Q: What does OFR2 give for Ca2Ir3Rh (R-3m, No. 166)?
A: The ΔE_f is -0.46 eV atom⁻¹.

Task: estimate the PBEsol result for the (110) surface of NiNbO4 (I41md) (9.3 Å film).
Answer: conduction band minimum below the vacuum level 6.68 eV

Q: What does MS0 give for a (110)-oriented BaAu2Al3 surface (C2/m, No. 12) (slab thickness = 4.2 Å)?
A: The DOS near E_F (about ±0.2 eV) is 0.384 states/eV per atom.

Task: estimate the r2SCAN result for Ca3Zn2As4 (C2/m, No. 12).
Answer: DOS near E_F (about ±0.4 eV) 0.113 states/eV per atom

Task: estimate the r2SCAN result for MgLa2Ge2 (P4/mbm).
Answer: DOS near E_F (about ±0.4 eV) 0.322 states/eV per atom

Task: estimate the PBEsol result for a (100)-oriented Mg3SnSe4 surface (I-42m, No. 121) (slab thickness = 9.2 Å).
Answer: surface energy γ 0.83 J/m2

Q: What does HISS give for La3Pd2NiSn3 (P31m)?
A: The DOS near E_F (about ±0.4 eV) is 0.256 states/eV per atom.

Task: estimate the HSE06 result for Hf3UN4 (Pm-3m, No. 221).
Answer: calculated bandgap energy 0.00 eV

Q: What does r²SCAN+D3(BJ) give for SiBiTe3 (P-31m, No. 162)?
A: The ΔE_f is -0.22 eV atom⁻¹.

Task: estimate the PBEsol result for Zr4Pd3PtSnGeSi2 (Cm).
Answer: ΔE_f -0.87 eV atom⁻¹

Q: What does LDA give for Ca2Pb4Se3S3 (Pmmm, No. 47)?
A: The electron band mass is 0.26 m_0.

Q: What does vdW-DF3-opt1 give for a (11-20)-oriented BaIrGa2 surface (R-3m, No. 166) (slab thickness = 8.6 Å)?
A: The WF is 3.36 eV.